BiHf2 in I4/mmm, #139 / DFT (PBE) / magnetic moment 0.00 μB/atom
Hf2Ni2Sn in Immm, #71 / r2SCAN meta-GGA / density 11.66 g/cm^3 / energy relative to the most stable decomposition products 173 meV/atom / E_coh 5.49 eV atom⁻¹ / DOS(E_F) 0.83 per eV per atom
Ca8Ni in Fm-3m, #225 / DFT (PBE) / magnetic moment 0.00 μB/atom
cubic double perovskite AgBr6CrCs2 / r2SCANh / electronic band gap (r2SCANh hybrid meta-GGA) 2.14 eV / r²SCANh direct–fundamental gap difference 0.00 eV
botallackite (dicopper chloride trihydroxide) / r2SCAN+rVV10 / density 3.69 g/cm^3 / energy relative to the most stable decomposition products 6 meV/atom / E_coh 3.74 eV atom⁻¹ [observed: density 3.6 g/cm³ (botallackite, approximate)]
O6Ra2SrTe in Fm-3m, #225, start: r²SCAN / GW (G0W0 from r2SCAN) / calculated band-gap energy 5.63 eV
FeLaO4Sr in I4mm, #107 / r2SCAN meta-GGA / magnetic moment 0.00 μB/atom
Ba3MoO6 in R-3, #148 / r2SCAN meta-GGA / heat of formation -2.75 eV atom⁻¹